According to r2SCAN meta-GGA, nitrogen substituting for oxygen in amorphous InGaZnO4 (Fermi level at E_c, reference states 1/2 N2 and 1/2 O2, first shell of the O site before defect formation: Ga 1.90 Å, Zn 2.13 Å, In 2.18 Å, In 2.25 Å) (remark: a learned potential made the glass; not checked against measurements, and a related check on crystals missed; a single hole may be bound too weakly; one site in one model) has a formation energy (charge 0) of 4.71 eV.

At the r2SCAN meta-GGA level, interstitial H near the interface of SiO2 on Si(110) (0.0 Å into the Si from interface 2, bonded to 1 O at charge +1, bonded to 1 Si at charge -1, Fermi level at the VBM of Si, against H2 molecules) (remark: one site in one model; a charge may be bound only by the small cell; not checked against measurements) shows a formation energy (charge 0) of 1.41 eV.

According to HISS, interstitial O in amorphous In-Ga-Zn oxide (In:Ga:Zn = 5:1:3) (mean over sites, Fermi level at the conduction band minimum, against ½O2) (remark: a learned potential made the glass; not checked against measurements, and a related check on crystals missed) has a formation energy (charge 0) of 0.78 eV and a formation energy (charge -2) of -1.45 eV.

According to r2SCAN+rVV10//rev-vdW-DF2, SiHF2 adsorbed on Co/Si-terminated CoSi(100) (remark: the same calculation in rev-vdW-DF2 missed its lab check; the slab's lower magnetic state isn't used) has a formation energy (against HF(g), SiH4(g) and H2(g)) of -4.11 eV.

According to optB88-vdW//rev-vdW-DF2, PF2O adsorbed on the Rh(111) surface (remark: the same calculation in rev-vdW-DF2 missed its lab check) has a formation energy (against H2O(g), PH3(g), HF(g) and H2(g)) of -3.08 eV.

According to r2SCAN+rVV10//rev-vdW-DF2, Ru(acac)(CO)2 adsorbed on Ru(0001) precovered with 15.7 Si per nm² (1.59 nm² cell, acac: acetylacetonate) (remark: the same calculation in rev-vdW-DF2 missed its lab check on clean surfaces; the search may have missed a lower arrangement of the layer) has a formation energy (against Ru(s), CH4(g), H2O(g) and H2(g)) of 7.05 eV.

According to rev-vdW-DF2, CH2C adsorbed on Si-terminated C54-TiSi2(111) (remark: this method missed its lab check) has a formation energy (against CH4(g) and H2(g)) of 2.33 eV.

According to r2SCAN+rVV10//rev-vdW-DF2, SiF3* on Si-precovered Mo(321), 16.2 Si nm⁻² (cell cross-section 1.11 nm^2) (remark: the same calculation in rev-vdW-DF2 missed its lab check on clean surfaces) has a formation energy (against HF(g), SiH4(g) and H2(g)) of -4.58 eV and a change in adsorption energy from the clean surface (positive if weaker) of 1.24 eV.

According to HISS, near-interfacial H_i defect in an a-Al2O3/a-In3GaZn2O8 stack (0.2 Å from interface 2 in a-Al2O3, bonded to 1 O for q = +1 and to 1 Ga for q = -1, E_F at the VBM of a-In3GaZn2O8, relative to H2 molecules) (remark: one site in one model; not checked against measurements) has a formation energy (charge +1) of -3.88 eV and a formation energy (charge -1) of 4.19 eV.

According to r2SCAN meta-GGA, substitutional N at the O site in a-InGaZnO with In:Ga:Zn = 3:1:1 (E_F = E_C, relative to ½N2 and ½O2, O site with In neighbors at 2.12, 2.24, 2.34 and 2.37 Å in the pristine host) (remark: a learned potential made the glass; not checked against measurements, and a related check on crystals missed; one site in one model; includes a lasting rearrangement of the glass) has a formation energy (charge +1) of 4.89 eV.

At the RPBE//rev-vdW-DF2 level, Ti(CH3)Cp2 adsorbed on Al-terminated Al3Ti(110) (remark: the same calculation in rev-vdW-DF2 missed its lab check) shows a formation energy (against Ti(s), CH4(g) and H2(g)) of 12.81 eV.

According to HISS, an interstitial O2 molecule in amorphous Ga2O3 (at a site beside a void where it rests at charge 0 as a triplet O2 molecule, with O bonded to no metal, and O bonded to no metal, Fermi level at the conduction band minimum, against O2 gas) (remark: a learned potential made the glass; not checked against measurements, and a related check on crystals missed; without dispersion; one site in one model) has a formation energy (charge 0) of 0.42 eV, a formation energy (charge -1) of -1.07 eV and a formation energy (charge -2) of -2.65 eV.

At the RPBE//rev-vdW-DF2 level, CHCHCHC adsorbed on the Si-terminated (10-11) surface of hexagonal MoSi2 (remark: the same calculation in rev-vdW-DF2 missed its lab check) shows a formation energy (against CH4(g) and H2(g)) of 5.67 eV.

According to r2SCAN+rVV10//rev-vdW-DF2, SiF adsorbed on Si-terminated Mo3Si(110) (remark: the same calculation in rev-vdW-DF2 missed its lab check) has a formation energy (against HF(g), SiH4(g) and H2(g)) of -1.74 eV.

According to RPBE//rev-vdW-DF2, atomic H adsorbed on Al-terminated θ-CuAl2(001) precovered with 2.2 acac per nm² (1.83 nm² cell, acac: acetylacetonate) (remark: the same calculation in rev-vdW-DF2 missed its lab check on clean surfaces; the layer has a lower arrangement that the search missed) has a formation energy (against H2(g)) of -0.11 eV.

According to rev-vdW-DF2, MoO(H2O)N adsorbed on Mo/N-terminated β-Mo2N(001) (remark: this method missed its lab check) has a formation energy (against Mo(s), NH3(g), H2O(g) and H2(g)) of -1.40 eV.

According to r2SCAN+rVV10, a vacant O site near the amorphous SiO2/monolayer MoS2 interface (2.7 Å inside amorphous SiO2 from interface 1, site coordinated by 2 Si, Fermi level at the valence band maximum of single-layer MoS2, relative to O2 molecules) (remark: one site in one model; not checked against measurements) has a formation energy (charge +1) of 6.23 eV and a formation energy (charge 0) of 5.80 eV.

According to HSE06 hybrid DFT, one added water molecule (whole or as two hydroxyls) in amorphous In-Zn oxide (In:Zn = 1:3) (at a site beside a void where it rests at charge 0 as two hydroxyls, with O bonded to Zn at 1.95 Å, In at 2.12 Å, and O bonded to Zn at 1.94 Å, Zn at 2.03 Å, In at 2.24 Å, Fermi level at the conduction band minimum, against water vapour) (remark: a learned potential made the glass; not checked against measurements, and a related check on crystals missed; without dispersion; one site in one model) has a formation energy (charge 0) of -0.53 eV.

At the rev-vdW-DF2 level, the C(CCH2)CCHCHCH ring adsorbed on Al/Ni-terminated NiAl(110) (remark: this method missed its lab check) shows a formation energy (against CH4(g) and H2(g)) of 8.44 eV.

At the optB88-vdW//rev-vdW-DF2 level, CH2OH adsorbed on the Co(0001) surface (remark: the same calculation in rev-vdW-DF2 missed its lab check) shows a formation energy (against CH4(g), H2O(g) and H2(g)) of 1.20 eV.

At the RPBE//rev-vdW-DF2 level, atomic O adsorbed on Al-terminated RuAl(100) precovered with 14.0 O per nm² (1.07 nm² cell) (remark: the same calculation in rev-vdW-DF2 missed its lab check on clean surfaces; the surface itself rearranges; the layer rearranges into a lower form than its reference; may include a further rebuilding of the surface) shows a formation energy (against H2O(g) and H2(g)) of -1.03 eV and a change in adsorption energy from the clean surface (positive if weaker) of -0.20 eV.

At the DD-PBE0 level, a molecule of N2 occupying an interstice in an amorphous oxide of In and Zn in the atomic ratio 1:5 (site next to a void, relaxing at q = 0 to an N2 molecule with one N–Zn bond of 2.48 Å and no metal bond on the other N, Fermi level at the CBM, referenced to gas-phase N2) (remark: a learned potential made the glass; not checked against measurements; without dispersion; one site in one model) shows a formation energy (charge 0) of 2.26 eV.

At the rev-vdW-DF2 level, Al(CH3CH(CH2)CH3)3Br adsorbed on Al-terminated Al3Ta(110) (remark: this method missed its lab check) shows a formation energy (against Al(s), HBr(g), CH4(g) and H2(g)) of 4.87 eV.

At the r2SCAN+rVV10//rev-vdW-DF2 level, Ir(cyclo[C(CHCH3)CHCHCHCH])(ads) on iridium (211) (remark: the same calculation in rev-vdW-DF2 missed its lab check) shows a formation energy (against Ir(s), CH4(g) and H2(g)) of 4.90 eV.